Computed values

According to PBEsol on HSE06 geometries, a Ca<sub>Sn</sub> center in rutile SnO<sub>2</sub> (charge +1, spin 3/2, about Cs symmetry, nucleus: Sn with 6 O at 1.99 to 2.15 Å, 2.15 Å from the atom with the most spin) (remark: the ground state is unsure; not a gapped ground state in this method; the isotropic part lacks core polarization) has an isotropic ¹¹⁹Sn hyperfine coupling constant A<sub>iso</sub> of 62.0 MHz and an A<sub>dip</sub>(¹¹⁹Sn) (A∥ = A<sub>iso</sub> + 2A_dip) of 1.31 MHz.
At the PBEsol on HSE06 geometries level, Sn on Ga's site next to a vacancy of Ga in zinc-blende GaAs (F-43m) (charge 0, spin 1, about Cs symmetry, nucleus: Sn with 4 As at 2.58 to 2.61 Å, part of the defect, 5.93 Å from the atom with the most spin) (remark: probably depends on the cell's size; the isotropic part lacks core polarization) shows an isotropic ¹¹⁹Sn hyperfine coupling constant A<sub>iso</sub> of -20.9 MHz and an A<sub>dip</sub>(¹¹⁹Sn) (A∥ = A<sub>iso</sub> + 2A_dip) of -4.30 MHz.
At the DFT-HSE06 level, a Sn<sub>Hf</sub>-Sr<sub>Hf</sub> pair in monoclinic HfO<sub>2</sub> (charge -1, spin 1/2, about C1 symmetry, nucleus: Sn with 6 O at 1.99 to 2.14 Å, part of the defect, 2.78 Å from the atom with the most spin) (remark: this charge is never the stable one; the isotropic part lacks core polarization) shows an isotropic ¹¹⁹Sn hyperfine coupling constant A<sub>iso</sub> of 113 MHz and an A<sub>dip</sub>(¹¹⁹Sn) (A∥ = A<sub>iso</sub> + 2A_dip) of 4.84 MHz.
At the PBEsol on HSE06 geometries level, N on O's site next to Sn on Ga's site in beta-Ga2O3 (C2/m) (charge +1, spin 1/2, on the Ga site with 6 O at a mean 2.00 Å and the O site with 3 Ga at a mean 1.87 Å, about Cs symmetry, nucleus: Sn with 5 O at 2.03 to 2.11 Å and 1 N at 2.05 Å, part of the defect, 2.05 Å from the atom with the most spin) (remark: the isotropic part lacks core polarization) shows an isotropic ¹¹⁹Sn hyperfine coupling constant A<sub>iso</sub> of 317 MHz and an A<sub>dip</sub>(¹¹⁹Sn) (A∥ = A<sub>iso</sub> + 2A_dip) of 7.77 MHz.
At the PBEsol on HSE06 geometries level, a B<sub>C</sub>-Sn<sub>C</sub> pair in cubic diamond (C) (charge 0, spin 1/2, about C3v symmetry, nucleus: Sn with 6 C at 1.89 to 2.56 Å and 1 B at 1.94 Å, part of the defect, 1.94 Å from the atom with the most spin) (remark: the isotropic part lacks core polarization) shows an isotropic ¹¹⁹Sn hyperfine coupling constant A<sub>iso</sub> of -1262 MHz and an A<sub>dip</sub>(¹¹⁹Sn) (A∥ = A<sub>iso</sub> + 2A_dip) of -400 MHz.